Simulation summary

Calculations on the Y-Pt-Al compound YPt5Al2 (No. 139) with r2SCAN yield a transport spin polarisation P_t (negative for minority spin) of 0.00 %, a min. plasma freq. over all directions of 4.04 eV, an ω_p (maximum over directions) of 4.23 eV, a product of bulk resistivity and electron mean free path of 23.4 10⁻¹⁶ Ω m², a resistivity times electron mean free path along the axis where the product is smallest of 22.2 10⁻¹⁶ Ω m² and a worst-axis ρλ product of 24.0 10⁻¹⁶ Ω m².
Calculations on the Zr-Cu compound ZrCu3 (No. 59) with r2SCAN yield a transport spin polarisation P_t (negative for minority spin) of 0.00 %, a min. plasma freq. over all directions of 3.40 eV, an ω_p (maximum over directions) of 4.81 eV, a product of bulk resistivity and electron mean free path of 12.2 10⁻¹⁶ Ω m², a resistivity times electron mean free path along the axis where the product is smallest of 9.0 10⁻¹⁶ Ω m² and a worst-axis ρλ product of 17.5 10⁻¹⁶ Ω m².
With r2SCAN, we obtain for the Pr-Mg-Ni compound Pr2MgNi2 (No. 127) a transport spin polarisation P_t (negative for minority spin) of 0.00 %, a min. plasma freq. over all directions of 2.98 eV, an ω_p (maximum over directions) of 3.59 eV, a product of bulk resistivity and electron mean free path of 18.7 10⁻¹⁶ Ω m², a resistivity times electron mean free path along the axis where the product is smallest of 14.3 10⁻¹⁶ Ω m² and a worst-axis ρλ product of 22.2 10⁻¹⁶ Ω m².
Calculations on palladium zinc arsenide (Pd5ZnAs) (No. 123) with r2SCAN yield a transport spin polarisation P_t (negative for minority spin) of 0.00 %, a min. plasma freq. over all directions of 4.56 eV, an ω_p (maximum over directions) of 5.50 eV, a product of bulk resistivity and electron mean free path of 15.1 10⁻¹⁶ Ω m², a resistivity times electron mean free path along the axis where the product is smallest of 11.6 10⁻¹⁶ Ω m² and a worst-axis ρλ product of 17.7 10⁻¹⁶ Ω m².
With r2SCAN, we obtain for CaPdCd2 (Pnma) a transport spin polarisation P_t (negative for minority spin) of 0.00 %, a min. plasma freq. over all directions of 3.75 eV, an ω_p (maximum over directions) of 4.54 eV, a product of bulk resistivity and electron mean free path of 16.7 10⁻¹⁶ Ω m², a resistivity times electron mean free path along the axis where the product is smallest of 14.4 10⁻¹⁶ Ω m² and a worst-axis ρλ product of 19.6 10⁻¹⁶ Ω m².
Calculations on silver tin telluride (AgSnTe2) (No. 123) with r2SCAN+rVV10 yield a transport spin polarisation P_t (negative for minority spin) of 0.00 %, a root-mean-square Fermi speed ⟨v_F²⟩^(1/2) of 7.05 10⁵ m/s, a min. plasma freq. over all directions of 4.55 eV, a product of bulk resistivity and electron mean free path of 14.9 10⁻¹⁶ Ω m², a resistivity times electron mean free path along the axis where the product is smallest of 12.1 10⁻¹⁶ Ω m² and a worst-axis ρλ product of 16.9 10⁻¹⁶ Ω m².
Calculations on barium aluminum germanide (BaAlGe) (No. 187) with r2SCAN yield a transport spin polarisation P_t (negative for minority spin) of 0.00 %, a min. plasma freq. over all directions of 2.47 eV, an ω_p (maximum over directions) of 3.85 eV, a product of bulk resistivity and electron mean free path of 22.5 10⁻¹⁶ Ω m², a resistivity times electron mean free path along the axis where the product is smallest of 18.2 10⁻¹⁶ Ω m² and a worst-axis ρλ product of 42.2 10⁻¹⁶ Ω m².
Calculations on the Sr-Pd compound Sr3Pd2 (No. 148) with r2SCAN+rVV10 yield a transport spin polarisation P_t (negative for minority spin) of 0.00 %, a root-mean-square Fermi speed ⟨v_F²⟩^(1/2) of 4.02 10⁵ m/s, a min. plasma freq. over all directions of 2.01 eV, a product of bulk resistivity and electron mean free path of 41.6 10⁻¹⁶ Ω m², a resistivity times electron mean free path along the axis where the product is smallest of 32.2 10⁻¹⁶ Ω m² and a worst-axis ρλ product of 48.8 10⁻¹⁶ Ω m².
Calculations on Ti2CAs (P63/mmc) with r2SCAN yield a transport spin polarisation P_t (negative for minority spin) of 0.00 %, a min. plasma freq. over all directions of 3.72 eV, an ω_p (maximum over directions) of 4.95 eV, a product of bulk resistivity and electron mean free path of 11.2 10⁻¹⁶ Ω m², a resistivity times electron mean free path along the axis where the product is smallest of 7.4 10⁻¹⁶ Ω m² and a worst-axis ρλ product of 14.9 10⁻¹⁶ Ω m².
Calculations on tetragonal Pt2Si with r2SCAN yield a transport spin polarisation P_t (negative for minority spin) of 0.00 %, a min. plasma freq. over all directions of 6.20 eV, an ω_p (maximum over directions) of 9.18 eV, a product of bulk resistivity and electron mean free path of 11.0 10⁻¹⁶ Ω m², a resistivity times electron mean free path along the axis where the product is smallest of 6.4 10⁻¹⁶ Ω m² and a worst-axis ρλ product of 16.9 10⁻¹⁶ Ω m².
Calculations on TiAs (P63/mmc) with r2SCAN yield a transport spin polarisation P_t (negative for minority spin) of 0.00 %, a min. plasma freq. over all directions of 2.09 eV, an ω_p (maximum over directions) of 2.78 eV, a product of bulk resistivity and electron mean free path of 24.2 10⁻¹⁶ Ω m², a resistivity times electron mean free path along the axis where the product is smallest of 21.8 10⁻¹⁶ Ω m² and a worst-axis ρλ product of 30.9 10⁻¹⁶ Ω m².
With r2SCAN, we obtain for Heusler Ni2HfAl (No. 225) a transport spin polarisation P_t (negative for minority spin) of 0.00 %, a min. plasma freq. over all directions of 4.79 eV, an ω_p (maximum over directions) of 4.79 eV, a product of bulk resistivity and electron mean free path of 9.4 10⁻¹⁶ Ω m², a resistivity times electron mean free path along the axis where the product is smallest of 9.4 10⁻¹⁶ Ω m² and a worst-axis ρλ product of 9.4 10⁻¹⁶ Ω m².
With r2SCAN, we obtain for barium tantalum selenide (BaTaSe3) (No. 194) a transport spin polarisation P_t (negative for minority spin) of 0.00 %, a min. plasma freq. over all directions of 1.49 eV, an ω_p (maximum over directions) of 3.36 eV, a product of bulk resistivity and electron mean free path of 49.3 10⁻¹⁶ Ω m², a resistivity times electron mean free path along the axis where the product is smallest of 27.7 10⁻¹⁶ Ω m² and a worst-axis ρλ product of 80.5 10⁻¹⁶ Ω m².
Calculations on Ca6MgAg2 (Immm) with r2SCAN yield a transport spin polarisation P_t (negative for minority spin) of 0.00 %, a min. plasma freq. over all directions of 2.44 eV, an ω_p (maximum over directions) of 3.12 eV, a product of bulk resistivity and electron mean free path of 23.2 10⁻¹⁶ Ω m², a resistivity times electron mean free path along the axis where the product is smallest of 19.3 10⁻¹⁶ Ω m² and a worst-axis ρλ product of 27.3 10⁻¹⁶ Ω m².
Calculations on hafnium zirconium nitride (HfZr2N) (No. 36) with r2SCAN yield a transport spin polarisation P_t (negative for minority spin) of 0.00 %, a min. plasma freq. over all directions of 1.61 eV, an ω_p (maximum over directions) of 3.26 eV, a product of bulk resistivity and electron mean free path of 22.7 10⁻¹⁶ Ω m², a resistivity times electron mean free path along the axis where the product is smallest of 16.3 10⁻¹⁶ Ω m² and a worst-axis ρλ product of 45.7 10⁻¹⁶ Ω m².
With r2SCAN+rVV10, we obtain for palladium telluride (Pd8Te) (No. 139) a transport spin polarisation P_t (negative for minority spin) of 0.00 %, a root-mean-square Fermi speed ⟨v_F²⟩^(1/2) of 3.36 10⁵ m/s, a min. plasma freq. over all directions of 4.23 eV, a product of bulk resistivity and electron mean free path of 10.1 10⁻¹⁶ Ω m², a resistivity times electron mean free path along the axis where the product is smallest of 9.2 10⁻¹⁶ Ω m² and a worst-axis ρλ product of 10.7 10⁻¹⁶ Ω m².
With r2SCAN+rVV10, we obtain for CaRhAs2 (Cmcm) a transport spin polarisation P_t (negative for minority spin) of 0.00 %, a root-mean-square Fermi speed ⟨v_F²⟩^(1/2) of 6.07 10⁵ m/s, a min. plasma freq. over all directions of 1.98 eV, a product of bulk resistivity and electron mean free path of 20.2 10⁻¹⁶ Ω m², a resistivity times electron mean free path along the axis where the product is smallest of 13.3 10⁻¹⁶ Ω m² and a worst-axis ρλ product of 76.8 10⁻¹⁶ Ω m².
With r2SCAN+rVV10, we obtain for Na2N2F (No. 166) a transport spin polarisation P_t (negative for minority spin) of -5 %, a root-mean-square Fermi speed ⟨v_F²⟩^(1/2) of 2.80 10⁵ m/s, a min. plasma freq. over all directions of 0.53 eV, a product of bulk resistivity and electron mean free path of 27.2 10⁻¹⁶ Ω m², a resistivity times electron mean free path along the axis where the product is smallest of 18.5 10⁻¹⁶ Ω m² and a worst-axis ρλ product of 404.2 10⁻¹⁶ Ω m².
Calculations on barium cobalt germanide (BaCo2Ge2) (No. 139) with r2SCAN yield a transport spin polarisation P_t (negative for minority spin) of 0.00 %, a min. plasma freq. over all directions of 2.01 eV, an ω_p (maximum over directions) of 3.01 eV, a product of bulk resistivity and electron mean free path of 34.8 10⁻¹⁶ Ω m², a resistivity times electron mean free path along the axis where the product is smallest of 23.3 10⁻¹⁶ Ω m² and a worst-axis ρλ product of 46.2 10⁻¹⁶ Ω m².
Calculations on PdCd2In (P63/mmc) with r2SCAN yield a transport spin polarisation P_t (negative for minority spin) of 0.00 %, a min. plasma freq. over all directions of 4.70 eV, an ω_p (maximum over directions) of 7.08 eV, a product of bulk resistivity and electron mean free path of 14.1 10⁻¹⁶ Ω m², a resistivity times electron mean free path along the axis where the product is smallest of 12.0 10⁻¹⁶ Ω m² and a worst-axis ρλ product of 21.8 10⁻¹⁶ Ω m².
Calculations on thallium hafnium telluride (TlHfTe2) (No. 166) with r2SCAN+rVV10 yield a transport spin polarisation P_t (negative for minority spin) of 0.00 %, a root-mean-square Fermi speed ⟨v_F²⟩^(1/2) of 4.56 10⁵ m/s, a min. plasma freq. over all directions of 1.55 eV, a product of bulk resistivity and electron mean free path of 19.8 10⁻¹⁶ Ω m², a resistivity times electron mean free path along the axis where the product is smallest of 14.1 10⁻¹⁶ Ω m² and a worst-axis ρλ product of 99.3 10⁻¹⁶ Ω m².
Calculations on Th5AsS4 (No. 71) with r2SCAN yield a transport spin polarisation P_t (negative for minority spin) of 0.00 %, a min. plasma freq. over all directions of 4.92 eV, an ω_p (maximum over directions) of 5.13 eV, a product of bulk resistivity and electron mean free path of 12.8 10⁻¹⁶ Ω m², a resistivity times electron mean free path along the axis where the product is smallest of 12.5 10⁻¹⁶ Ω m² and a worst-axis ρλ product of 13.4 10⁻¹⁶ Ω m².
With r2SCAN, we obtain for WC-type MoP a transport spin polarisation P_t (negative for minority spin) of 0.00 %, a min. plasma freq. over all directions of 5.21 eV, an ω_p (maximum over directions) of 6.06 eV, a product of bulk resistivity and electron mean free path of 11.4 10⁻¹⁶ Ω m², a resistivity times electron mean free path along the axis where the product is smallest of 9.2 10⁻¹⁶ Ω m² and a worst-axis ρλ product of 12.9 10⁻¹⁶ Ω m².
With r2SCAN, we obtain for rhodium tin arsenide (Rh2SnAs) (No. 187) a transport spin polarisation P_t (negative for minority spin) of 0.00 %, a min. plasma freq. over all directions of 4.29 eV, an ω_p (maximum over directions) of 7.04 eV, a product of bulk resistivity and electron mean free path of 9.7 10⁻¹⁶ Ω m², a resistivity times electron mean free path along the axis where the product is smallest of 7.7 10⁻¹⁶ Ω m² and a worst-axis ρλ product of 19.8 10⁻¹⁶ Ω m².
With r2SCAN, we obtain for titanium tungsten carbide (Ti2W2C3) (No. 12) a transport spin polarisation P_t (negative for minority spin) of 0.00 %, a min. plasma freq. over all directions of 3.31 eV, an ω_p (maximum over directions) of 4.53 eV, a product of bulk resistivity and electron mean free path of 14.8 10⁻¹⁶ Ω m², a resistivity times electron mean free path along the axis where the product is smallest of 12.5 10⁻¹⁶ Ω m² and a worst-axis ρλ product of 21.2 10⁻¹⁶ Ω m².
Calculations on the Mg-Ni-Al compound Mg3Ni4Al2 (No. 164) with r2SCAN yield a transport spin polarisation P_t (negative for minority spin) of 0.00 %, a min. plasma freq. over all directions of 3.35 eV, an ω_p (maximum over directions) of 5.03 eV, a product of bulk resistivity and electron mean free path of 14.1 10⁻¹⁶ Ω m², a resistivity times electron mean free path along the axis where the product is smallest of 11.5 10⁻¹⁶ Ω m² and a worst-axis ρλ product of 26.2 10⁻¹⁶ Ω m².
With r2SCAN, we obtain for the Ta-Nb compound TaNb3 (No. 225) a transport spin polarisation P_t (negative for minority spin) of 0.00 %, a min. plasma freq. over all directions of 8.83 eV, an ω_p (maximum over directions) of 8.83 eV, a product of bulk resistivity and electron mean free path of 4.2 10⁻¹⁶ Ω m², a resistivity times electron mean free path along the axis where the product is smallest of 4.2 10⁻¹⁶ Ω m² and a worst-axis ρλ product of 4.2 10⁻¹⁶ Ω m².
Calculations on zirconium titanium nitride (ZrTi2N) (No. 65) with r2SCAN yield a transport spin polarisation P_t (negative for minority spin) of 0.00 %, a min. plasma freq. over all directions of 2.71 eV, an ω_p (maximum over directions) of 4.14 eV, a product of bulk resistivity and electron mean free path of 18.3 10⁻¹⁶ Ω m², a resistivity times electron mean free path along the axis where the product is smallest of 13.8 10⁻¹⁶ Ω m² and a worst-axis ρλ product of 28.4 10⁻¹⁶ Ω m².
With r2SCAN+rVV10, we obtain for thallium tin sulfide (TlSn4S8) (No. 12) a transport spin polarisation P_t (negative for minority spin) of 0.00 %, a root-mean-square Fermi speed ⟨v_F²⟩^(1/2) of 4.86 10⁵ m/s, a min. plasma freq. over all directions of 0.66 eV, a product of bulk resistivity and electron mean free path of 46.4 10⁻¹⁶ Ω m², a resistivity times electron mean free path along the axis where the product is smallest of 31.7 10⁻¹⁶ Ω m² and a worst-axis ρλ product of 534.0 10⁻¹⁶ Ω m².
With r2SCAN, we obtain for the Sc-Zr-Sn compound ScZrSn (No. 129) a transport spin polarisation P_t (negative for minority spin) of 0.00 %, a min. plasma freq. over all directions of 1.43 eV, an ω_p (maximum over directions) of 3.18 eV, a product of bulk resistivity and electron mean free path of 24.9 10⁻¹⁶ Ω m², a resistivity times electron mean free path along the axis where the product is smallest of 18.5 10⁻¹⁶ Ω m² and a worst-axis ρλ product of 79.8 10⁻¹⁶ Ω m².
Calculations on MoOs3 (P63/mmc) with r2SCAN yield a transport spin polarisation P_t (negative for minority spin) of 0.00 %, a min. plasma freq. over all directions of 5.25 eV, an ω_p (maximum over directions) of 8.27 eV, a product of bulk resistivity and electron mean free path of 7.0 10⁻¹⁶ Ω m², a resistivity times electron mean free path along the axis where the product is smallest of 4.3 10⁻¹⁶ Ω m² and a worst-axis ρλ product of 10.1 10⁻¹⁶ Ω m².
Calculations on scandium tantalum nitride (Sc3TaN4) (No. 65) with r2SCAN yield a transport spin polarisation P_t (negative for minority spin) of 0.00 %, a min. plasma freq. over all directions of 5.15 eV, an ω_p (maximum over directions) of 5.81 eV, a product of bulk resistivity and electron mean free path of 12.9 10⁻¹⁶ Ω m², a resistivity times electron mean free path along the axis where the product is smallest of 12.1 10⁻¹⁶ Ω m² and a worst-axis ρλ product of 14.5 10⁻¹⁶ Ω m².